r²SCAN predicts that aluminum nitride (AlN) (space group P63mc) (wurtzite structure, in shear on (10-10) along [-12-10], other stresses relaxed) has an ε⊥ (normal to the slip plane) at shear strain γ = 1.4% of 0.0 %, an ε⊥ (normal to the slip plane) at shear strain γ = 3.5% of 0.1 %, an ε⊥ (normal to the slip plane) at shear strain γ = 7% of 0.5 %, an ε⊥ (normal to the slip plane) at shear strain γ = 10.5% of 1.0 %, an ε⊥ (normal to the slip plane) at shear strain γ = 14% of 1.6 % and an ε⊥ (normal to the slip plane) at shear strain γ = 17.5% of 2.2 %. PBEsol on HSE06 geometries predicts that the point defect V_{In} in IGZO (InGaZnO4) (space group P2/m) (Ga and Zn ordered in rows, charge -1, spin 1, on the In site with 6 O at a mean 2.19 Å, about C2h symmetry, nucleus: Ga with 5 O at 1.87 to 2.17 Å, 3.7 Å from the atom with the most spin, mean of 4 alike) (remark: this charge is never the stable one; the isotropic part lacks core polarization) has an A_iso(⁶⁹Ga) of -4.59 MHz and a b(⁶⁹Ga) (axial hf term, A∥ = a + 2b) of 0.13 MHz. transition-state theory on rev-vdW-DF2//r²SCAN+rVV10 predicts that the reaction Si(nPr)(OMe)3 → C6H15O3Si* + H* (by C-H scission; Si(nPr)(OMe)3 = trimethoxy(propyl)silane) on clean Cu(111) (1.48 nm² cell, gas at 10 Pa) (remark: this method missed its lab check on sticking probabilities; assumes that the H is carried off; with estimated vibrations) has a log10(net TOF / s⁻¹) at 150 °C, without competing reactions of -7.8, a log10(net TOF / s⁻¹) at 250 °C, without competing reactions of -6.8, a log10(net TOF / s⁻¹) at 350 °C, without competing reactions of -6.1 and a log10(net TOF / s⁻¹) at 450 °C, without competing reactions of -5.5. rev-vdW-DF2 predicts that the reaction Al(Me-amd)* → Al* + Me-amd* on Ir(111) (Me-amd: N,N'-dimethylacetamidinate) (remark: this method missed its lab check) has a reaction barrier measured from the adsorbed reactant of 0.76 eV. r²SCAN with HSE06 band edges gives the point defect Re_{Si} in alpha-silicon nitride (space group P31c) (on the 6c site with 4 N neighbours at a mean 1.74 Å, with the pure elements as reservoirs) (remark: not checked against measurements) a defect formation energy at mid-gap of 5.84 eV and a thermodynamically stable charge state at EF = E_VBM + Eg/2 of 0.00 e. rev-vdW-DF2 predicts that the CH2CHCH2O/Ru(0001) adsorption system has a total net Bader charge summed over the adsorbate atoms of -0.78 e, a Δφ on adsorption at 1.02 nm² per adsorbate of -0.72 eV and a top harmonic vibrational frequency of the adsorbed species of 3023 cm-1. r²SCAN + defect scattering theory gives the point defect Ge_{Si} in platinum silicide (PtSi) (space group Pnma) (remark: not checked against measurements; the crystal distorts easily, so it may depend on the cell) an orientationally averaged specific residual resistivity (dilute limit) of 1.35 μΩ cm per at.%. r²SCAN gives an O atom (bonded to 4 In; 3.05 Å from the defect) at interstitial H (charge -1; as a hydroxyl; nearest metals In at 2.4 Å, In at 2.5 Å, In at 2.6 Å, In at 2.9 Å and In at 3.1 Å) in amorphous In-Ga-Zn oxide (In:Ga:Zn = 10:1:1) (remark: not checked against measurements; a learned potential made the glass; it may ionize in a larger cell; metals trap two of the electrons, and in HSE06 such forms are almost never as stable as charge +1; without the cell's charged background, about 0.2 eV higher per unit of positive charge; with the core hole its sign may differ) an initial-state O 1s core-level binding energy shift relative to the O average in the defect-free film of 0.40 eV and a defect-induced initial-state shift in the O 1s binding energy of the same atom of 0.01 eV. PBE0-D3(BJ)//ωB97X-D3(BJ) predicts that the reaction SiH2FI(g) + e⁻ → SiH2F(g) + I⁻(g) (remark: not checked against measurements) has a 0 K thermochemical threshold energy of 0.29 eV. optB88-vdW//r²SCAN+rVV10 predicts that the reaction O-H* + HfCpCl3 → O-HfCl3* + CpH (HfCpCl3 = trichloro(cyclopentadienyl)hafnium) on amorphous SiO2 with 4.1 OH per 100 Å² of surface (1.45 nm² cell) (remark: not checked against measurements; includes a surface proton's move; one patch of a glass that a learned potential made; the reference surface relaxed to a lower form; the slab has a lower form) has a reaction energy with the products still adsorbed, referenced to the separated reactants of -1.39 eV, a ΔE_rxn (separated reactants → separated products) of -0.58 eV and a desorption energy of the gaseous by-product of 0.82 eV. HSE predicts that ZrGa (space group I41/amd) (r2SCAN structure) has a Fermi velocity averaged over the Fermi surface of 5.09 ×10⁵ m/s. rev-vdW-DF2//r²SCAN+rVV10 gives an inhibitor layer of (dimethylamino)trimethylsilane (bound by SiMe3(NMe2) → SiC5H14N* + ½ H2) on clean Mo(110) (1.54 nm² cell) (remark: r2SCAN+rVV10 missed its lab check on layers' densities and losses) a coverage at saturation, defined by site exhaustion or by further molecules gaining over 1.1 eV less than the first of 2.0 molecules per nm².